Compound, Space group, Case, Functional, Result
BaLuCuSe3 (barium lutetium copper selenide), No. 63, -, PBEsol0, calculated smallest direct gap 2.668 eV
VPd5 intermetallic, No. 65, -, PBEsol+DMFT, largest lasting moment of a d shell in the paramagnet 1.117 μB; largest instantaneous moment of a d shell 2.171 μB; mass enhancement of the quasiparticles 1.691
Ti2NbN3 (titanium niobium nitride), No. 71, -, r2SCAN, lattice constant a 3.025 Å; lattice constant b 4.299 Å; lattice constant c 9.146 Å; density 6.440 g/cm³; mean distance to the nearest neighbour 2.119 Å
TiP-type ZrAs, P63/mmc, -, r2SCAN, density of states within about 0.2 eV of the Fermi level 0.324 states/eV per atom
TiSi2C3, No. 156, at 5 GPa, MACE-MPA-0 (machine-learned potential), volume 11 Å³/atom
In3GaP3As, No. 160, -, SevenNet-0 (machine-learned potential), formation energy -0.2 eV/atom
Ti6Ga2C (titanium gallium carbide), No. 123, -2% uniaxial strain along [001], r2SCAN, calculated band gap 0.0 eV
ZrNbS3Te, No. 156, -, r2SCAN+rVV10, density of states within about 0.2 eV of the Fermi level 0.542 states/eV per atom